Simulation summary

Q: What does DFT (PBEsol) give for ordered ZnS<sub>0.4</sub>Se<sub>0.2</sub>Te<sub>0.4</sub> (R3m, No. 160) ([1-100] axis strained uniaxially by +1%)?
A: The energy relative to the unstrained cell is 0.545 meV/atom and the uniaxial stress, positive in tension is 0.755 GPa.

Q: What does MACE-MPA-0 (machine-learned potential) give for Ta4RhCu (Cmmm)?
A: The volume is 16.5 Å³ per atom.

Q: What does DFT-LDA give for Sc<sub>2</sub>CF<sub>2</sub> (R-3m, No. 166)?
A: The mean electron mass is 0.65 electron masses.

Q: What does r2SCAN meta-GGA give for Y<sub>3</sub>Ru<sub>2</sub>Pt (P4/mmm, No. 123)?
A: The density is 9.189 g/cm³, the mean distance to the nearest neighbour is 2.941 Å, the lattice constant a is 3.446 Å, the lattice constant c is 10.10 Å and the mean distance from the Pt site to its 14 nearest neighbours is 3.171 Å.

Q: What does DFT (PBEsol) give for Ta<sub>2</sub>Al<sub>5</sub>Co (Cmmm, No. 65) (remark: not the ground state)?
A: The energy of formation is -0.17 eV per atom.

Task: estimate the r2SCAN+D3(BJ)-ATM result for anti-K2NiF4-type Ca<sub>4</sub>Bi<sub>2</sub>O (shear strain of +3% between the [100] and [001] directions).
Answer: lowest optical phonon at the zone centre (negative if imaginary) 62.74 cm⁻¹, mean electronic relative permittivity 8.717 and long-wavelength refractive index (mean over directions) 2.952

Task: estimate the GFN1-xTB (tight binding) result for V<sub>3</sub>C<sub>2</sub>N (Immm, No. 71) ((001) plane strained biaxially by +1.5%, remaining dimensions unchanged).
Answer: lowest optical phonon at the zone centre (negative if imaginary) 164.5 cm⁻¹

Task: estimate the HSE06 hybrid DFT result for Mg2AuZn3 (R-3m).
Answer: density of states within about 0.2 eV of the Fermi level 0.193 states/eV per atom